Calculated properties

Calculations on the (001) surface of SrCa2N2 [Pbcn] with r²SCAN+U yield an E_vac − E_VBM of 2.0 eV.
With DFT-PBEsol, we obtain for ThMg34B70 [P6/m] a ρ of 2.98 g/cm3, a signed distance to the hull of all other phases (positive above) of 25 meV atom⁻¹ and a Fermi-level density of states of 0.23 per eV per atom.
Calculations on a neutral missing Tl atom in TlAgMgCdSe4 [P2221] with DFT-r2SCAN yield a change in net spin moment caused by a single vacancy of 1 μ_B.
Calculations on Cu at infinite dilution in RhIr6 [R-3] with DFT-r2SCAN yield an E_sol(Cu) of 0.37 eV, a Cu solution enthalpy at saturation of 0.37 eV, a change in supercell volume due to one Cu atom of -1.4 Å^3 and a heat of solution at saturation minus that from the element of 0.00 eV.
Calculations on CaNiGa2 [Cmcm] with DFT-r2SCAN yield a G-modulus of 39 GPa and a Young's modulus of 97 GPa.
Calculations on CuMgTiNbO6 [R-3] with r²SCAN+U yield a G-modulus of 24 GPa and a Young's modulus of 70 GPa.
Calculations on Cs2NiAl4Si2 [I4/mmm] with DFT-PBEsol yield a formation energy of -0.2 eV/atom.
Calculations on Ca2Cu6P5 [I4/mmm] with DFT-r2SCAN yield an atomic volume of 15 Å3/atom.
With the study of doping limits (r²SCAN, against HSE06's band edges), we obtain for Sn2GeSi [I-42d] an E_pin(p-type) − E_VBM of -1.12 eV and a lesser of the p-type doping limit above EV and the n-type doping limit below EC of -1.12 eV.
Calculations on CuMg2InW4O16 [P2/c] with DFT-HSE06 yield a calculated E_gap with SO coupling of 2.18 eV, a ρ of 7.41 g/cm3 and a signed distance to the hull of all other phases (positive above) of 19 meV atom⁻¹.
Calculations on a dilute Cu solute in Ti4WC4N [C2/m] with DFT-r2SCAN yield an E_sol(Cu) of 2.81 eV, a Cu solution enthalpy at saturation of 2.81 eV, a change in supercell volume due to one Cu atom of 8.9 Å^3 and a heat of solution at saturation minus that from the element of 0.00 eV.
With DFT-r2SCAN, we obtain for Cs4Co2W2N7 [P-1] an incompressibility of 40 GPa.
Calculations on ZnBeS2 [Pna21] with DFT-r2SCAN yield a formation energy of -1.1 eV/atom.
Calculations on PbCo7F16 [C2] with r²SCAN+U yield a formation energy of -2.3 eV/atom.
Calculations on Nb2InN [P63/mmc] with DFT-r2SCAN yield a magnetic moment of 0.0 Bohr magnetons per atom.
With DFT-r2SCAN, we obtain for Ta3Ir12As2(010) [C222] a workfunction of 4.8 eV.